With DD-r2SCAN, we obtain for a Ga vacancy defect in InGaZnO₄ in P2/m, monoclinic (ordered cations, spin moment of 1 μB in the 0 charge state and 0 μB in the -1 charge state) (remark: one charge is never the lowest (negative U); the same atoms are lower as another defect; such barriers missed their lab check, and real ones can be far lower) a classical barrier for electron capture at charge state 0 (configuration-coordinate diagram) of 0.00 eV, a Marcus-theory energy barrier to electron capture, initial charge 0 of 0.00 eV and a Marcus hole-capture barrier, q = -1 of 0.13 eV.

Calculations on a free-standing (110) film of 6 cation layers cut from tetragonal (P42/nmc) HfO2 (indexed on a 3.6 × 3.6 × 5.2 Å cell, with 4 H2O taken up on each face per 26 Å² cell) with HSE06 on r2SCAN+rVV10 geometries (remark: not checked against measurements; some molecules are loosely bound and turn easily; sensitive to the arrangement of H; the k-mesh can miss a band edge) yield an ionisation energy (mean of both faces) of 7.29 eV, an electron affinity E_vac − EC (avg. of both sides) of 1.21 eV and a calculated bandgap (counting any surface states) of 6.09 eV.

With LAK, we obtain for CaAu₂Si₂ in I4/mmm, tetragonal (r2SCAN lattice parameters and atomic positions) a Sharvin conductance per unit area through the (001) plane of 0.542 ×10¹⁵ S/m², a Sharvin conductance per unit area through the (100) plane of 0.486 ×10¹⁵ S/m², a Sharvin conductance per unit area through the (110) plane of 0.473 ×10¹⁵ S/m², a Sharvin conductance per unit area through the (101) plane of 0.493 ×10¹⁵ S/m² and a Sharvin conductance per unit area through the (111) plane of 0.476 ×10¹⁵ S/m².

With HSE06 ΔSCF on r2SCAN geometries, we obtain for a Zn atom (with a share of the trapped electrons; neighbours O at 1.95, 1.97 and 2.01 Å; nearest metal In at 2.65 Å; 4.96 Å from the defect) at interstitial H (charge -1; as a hydroxyl; nearest metals Zn at 2.3 Å, In at 2.5 Å, In at 2.6 Å, In at 2.8 Å and In at 2.8 Å) in amorphous ternary oxide containing indium and zinc in a mole ratio of 1 to 1 (remark: not checked against measurements; a learned potential made the glass; metals trap two of the electrons, and in HSE06 such forms are almost never as stable as charge +1; includes a lasting rearrangement of the glass; without the cell's charged background, about 0.2 eV higher per unit of positive charge) a zinc 2p core-level binding energy minus its mean value in the film without defects of -0.14 eV.

Calculations on an O vacancy near the interface of amorphous SiO2 on amorphous InGaZnO4 (model 2) (4.4 Å into the amorphous InGaZnO4 from interface 2, at a site bonded to 1 Ga + 1 In + 1 Zn) with HSE06 (remark: one site in one model; one charge is only metastable; the glass itself may hold the carrier; the defect moves or rebonds away from this site; not converged with the cell's size; a lower structure may be missing; this method missed its lab check; includes rebonding) yield a mass-weighted structural difference between the equilibrium geometries in charge states +2 and 0 of 30.9 amu^½ Å.

With ωB97M-V/SMD//B3LYP-D4 with no outer waters, we obtain for the aqueous conversion of [Cu(CN)(H2O)4]⁺ (square pyramidal, doublet, ligand bound by 1 C) to [Cu(CN)(H2O)3]⁺ (square planar, doublet, ligand bound by 1 C) (balanced by liquid water; ligand, in any protonation state: cyanide) (remark: not checked against measurements) a ΔG° at 25 °C of 16.1 kJ/mol.

Calculations on slip by 1/2[1-10] on (111) in TiAl in P4/mmm with PBEsol on r2SCAN geometries (remark: not checked against measurements) yield a γus (normal relaxation only) of 921 mJ/m².

Calculations on wurtzite AlN doped with 33.3% Lu on the cation sites ((0001) thin film under +2% biaxial strain, one quasirandom Al₃₂Lu₁₆N₄₈ supercell) with r2SCAN+rVV10 yield a (Z*11 + Z*22)/2 of Al, mean, with axis 3 along c of 2.64 e, a mean c-axis Born effective charge of Al of 2.78 e, a (Z*11 + Z*22)/2 of Lu, mean, with axis 3 along c of 2.83 e, a mean c-axis Born effective charge of Lu of 3.25 e, a (Z*11 + Z*22)/2 of N, mean, with axis 3 along c of -2.71 e and a mean c-axis Born effective charge of N of -2.94 e.

Calculations on a Zn atom (neighbours O at 1.94, 1.95, 1.97 and 2.23 Å; nearest metal Zn at 3.03 Å; 2.9 Å from the defect) at interstitial H (charge +1; as a hydroxyl; nearest metals Zn at 2.6 Å, Zn at 2.6 Å, In at 2.6 Å, Zn at 2.8 Å and Zn at 2.8 Å) in amorphous In-Ga-Zn oxide (In:Ga:Zn = 5:1:6) with r2SCAN (remark: not checked against measurements; a learned potential made the glass; includes a lasting rearrangement of the glass; without the cell's charged background, about 0.2 eV higher per unit of positive charge; with the core hole its sign may differ) yield an initial-state Zn 1s core-level binding energy shift relative to the Zn average in the defect-free film of 0.11 eV and an initial-state Zn 1s core-level binding energy shift relative to the same atom in the defect-free structure of 0.14 eV.

Calculations on the gas-phase dissociative ionization e⁻ + Cu(acac)(NCMe) → Cu(acac)⁺ + MeCN + 2 e⁻ (NCMe: acetonitrile, acac: acetylacetonato) with PBE0-D3(BJ)//ωB97X-D3(BJ) (remark: not checked against measurements; the double hybrid and the other functionals disagree) yield a thermodynamic threshold energy at 0 K of 8.71 eV.

With HSE06, we obtain for a regular O atom near the interface of amorphous Al2O3 on amorphous InGaZn4O7 (1.3 Å into the amorphous Al2O3 from interface 2, total charge +1, reaction: O-H → H on another O, sought towards the channel's middle) (remark: one path at one site in one model; the reactants have a lower arrangement; not checked against measurements) a barrier for the forward reaction of 0.24 eV.

With PBEsol, we obtain for Mg at the (10-12)[1-210] symmetric tilt grain boundary of hcp Ru (one impurity atom per 0.69 nm²) (remark: only its sign in r2SCAN was checked against measurements) a Rice-Wang embrittlement energy per solute atom, signed negative for embrittlers and positive for cohesion enhancers, solute not redistributed after cleavage of -0.40 eV.

Calculations on a vanadium vacancy defect in VSi₂ in P6₂22, hexagonal with r2SCAN (remark: this method missed its lab check on diffusion in compounds; a lower path may exist; uses lower magnetic states in which it wasn't relaxed) yield a migration barrier perpendicular to the c axis of 4.76 eV, a Q⊥c (formation plus migration), stoichiometric crystal at 300 °C of 6.85 eV, a migration energy Em (∥ c) of 4.76 eV and an activation energy for diffusion along c (formation + migration), stoichiometric crystal at 300 °C of 6.85 eV.

With collision-limit rate theory on ωB97M-V//ωB97X-D3(BJ), we obtain for TaF₅ + AlI₃ → TaF₄I + AlFI₂ (gas-phase ligand exchange) (remark: not checked against measurements; no saddle was found, and the real rate may be far lower) a log10 of the upper-bound bimolecular rate constant in cm³/(molecule·s) at 100 °C (high-pressure limit) of -11.1, a log10 of the upper-bound bimolecular rate constant in cm³/(molecule·s) at 200 °C (high-pressure limit) of -10.6, a log10 of the upper-bound bimolecular rate constant in cm³/(molecule·s) at 300 °C (high-pressure limit) of -10.3 and a log10 of the upper-bound bimolecular rate constant in cm³/(molecule·s) at 400 °C (high-pressure limit) of -10.1.

Calculations on an isolated neutral Sn–Hg atom pair (unrestricted formalism, lowest electronic state obtained) with scalar-relativistic LDA (remark: unlike r2SCAN's) yield a net unpaired electron count at an internuclear distance of 0.4 Å of 0.00.

With ωB97M-V//ωB97X-D3(BJ), we obtain for InH₂(OH)⁻(g) → InH(OH)⁻(g) + H(g) (remark: not checked against measurements) an E_diss at 0 K of 1.81 eV.